DFT results

Compound & Space group & Case & Theory & Remark & Formation enthalpy [eV atom⁻¹] & experiment \\
\hline
W4Ge3Si5 & Cm & - & PET-MAD-S 1.6 (machine-learned potential) & - & -0.12 & - \\
In$_{2}$AlP$_{2}$As & Cm & - & r²SCAN-L & - & -0.45 & - \\
ZrNbCu2Sn4 & Cmm2 & Cmm2 order & GGA-PBEsol & - & -0.24 & - \\
Na$_{3}$Eu$_{3}$Sb$_{2}$Bi & P$\bar{6}$2m & - & GGA-PBEsol & - & -0.76 & - \\
MgLa$_{2}$FeO$_{6}$ & C2/m & - & r²SCAN & - & -3.00 & - \\
Zr$_{2}$TiWS$_{8}$ & P$\bar{3}$m1 & - & rev-vdW-DF2 & - & -1.33 & - \\
C$_{3}$H$_{20}$N$_{4}$S$_{10}$ & Fmm2 & - & SevenNet-l3i5+D3(BJ) (machine-learned potential) & - & -0.24 & - \\
La$_{4}$AlSbSe$_{2}$ & P2/m & - & SevenNet-l3i5 (machine-learned potential) & - & -1.36 & - \\
AlTa$_{3}$C$_{4}$ & C2/m & - & GGA-PBEsol & - & -0.44 & - \\
Ba$_{5}$Bi$_{2}$OTe & P4/mmm & - & GGA-PBEsol & - & -1.55 & - \\
MgSn$_{2}$I$_{6}$ & C2/m & - & LDA & doubtful: it includes the strain energy of another functional's geometry & -1.02 & - \\
rhombohedral barium titanium oxide & R3m & - & GGA-PBEsol & - & -3.23 & BaTiO3 (P4mm): formation enthalpy -1647 kJ/mol (298 K) \\
Sr$_{2}$Ti$_{2}$Bi$_{2}$OF$_{2}$ & I4/mmm & - & SevenNet-0 (machine-learned potential) & - & -2.12 & - \\
Pt$_{6}$Te$_{5}$S & R32 & - & MS1 & - & -0.17 & - \\
Ag$_{5}$F$_{4}$Br & I4/m & - & LAK & doubtful: it includes the strain energy of another functional's geometry & -1.27 & - \\
CdHgSeTe & Pmm2 & - & r²SCAN & - & -0.42 & - \\
Cu2CdSnTe4 & P1 & - & r²SCAN & - & -0.22 & - \\
SrPdFeAl$_{5}$ & Imm2 & - & GGA-PBEsol & - & -0.42 & - \\
Cu2ZnTiTe4 & Aem2 & - & vdW-DF2 & doubtful: it includes the strain energy of another functional's geometry & -0.29 & - \\
Fe$_{7}$Co$_{2}$Al$_{3}$ & Cm & - & HSE06 & doubtful: it includes the strain energy of another functional's geometry & -0.14 & - \\
CdAg$_{3}$ & Cmcm & - & HSE06 & doubtful: it includes the strain energy of another functional's geometry & -0.05 & - \\
RhCoNi2Cu2 & Cm & - & r²SCAN & doubtful & 0.07 & - \\
MgBeSnPbAs$_{4}$ & C2 & - & GGA-PBEsol & - & -0.12 & - \\
PbSiAs$_{2}$ & I$\bar{4}$2d & - & LAK & doubtful: it includes the strain energy of another functional's geometry & 0.03 & - \\
LaNiRuSi2 & P4/nmm & - & r²SCAN & - & -0.84 & - \\
Ni$_{2}$CuIn$_{2}$ & P3m1 & - & r²SCAN & doubtful: it includes the strain energy of another functional's geometry & -0.07 & - \\
Mo$_{4}$Pd$_{5}$Pt$_{3}$ & C2 & - & r²SCAN & - & -0.22 & - \\
double perovskite Ba2YSbO6 & Fm-3m & - & r²SCAN & - & -3.02 & - \\
zinc gallium sulfide & P$\bar{3}$m1 & - & r²SCAN+D3(BJ) & - & -0.79 & - \\
Al$_{2}$SiO & I$\bar{4}$2d & - & r²SCAN & - & -0.98 & - \\
AgCu$_{3}$Sn$_{3}$ & I4mm & - & MS-PBEl & doubtful: it includes the strain energy of another functional's geometry & 0.07 & - \\
In$_{2}$Al$_{3}$P$_{3}$S$_{3}$ & Pmm2 & - & r²SCAN & - & -0.76 & - \\